Calculated properties

HSE06 gives Be3CdS3Se [Pmm2, #25] a longest Cd–neighbour distance in the first coordination sphere of 2.504 angstrom.